Pd8As2P in P-1, neutral missing Pd atom (v_Pd) (11-fold site), supercell of 33 atoms by DFT-PBEsol -> density of electronic states g(E) within roughly 0.4 eV on either side of the Fermi level 0.364 states/eV per atom
Al4Zr2C5 in R-3m by revTPSS -> density of electronic states g(E) within roughly 0.4 eV on either side of the Fermi level 0.172 states/eV per atom